Simulation summary

Zr at the Σ19 (331) symmetric tilt boundary about the [1-10] axis in fcc Cu, solute coverage of one atom per 1.11 nm²; DFT (PBEsol) (remark: the same calculation in r2SCAN missed its lab check); segregation energy from a substitutional site in bulk Cu (negative if bound) (most stable site): -0.75 eV
In at the coherent interface of Cu(111) with two sheets of h-BN, one solute atom per 0.66 nm², matched at 1:1 surface cells, rotated by 0°, BN strained by 0.7% and 0.7%; rev-vdW-DF2 (remark: not checked against measurements; an idealized interface, with no sites tried inside the BN); segregation energy from a substitutional site in bulk Cu (negative if bound) (most stable site): -0.81 eV
Ag at the coincidence interface of Cu(111) with two sheets of 2H-MoS2, solute on the most open Cu site, one per 1.04 nm², 19:12 cell match, 6.6° rotation, MoS2 strain -0.2% and -0.2%; r2SCAN+rVV10 (remark: not checked against measurements; an idealized interface, with no sites tried inside the MoS2); segregation energy from a substitutional site in bulk Cu (negative if bound): -0.20 eV
Si at the coincidence interface of Cu(001) with TiN(001), one solute atom per 0.83 nm², matched at 13:9 surface cells, rotated by 33.7°, TiN strained by 1.5% and 1.5%; r2SCAN meta-GGA (remark: not checked against measurements; an idealized interface, with no sites tried inside the TiN); segregation energy from a substitutional site in bulk Cu (negative if bound) (most stable site): -0.34 eV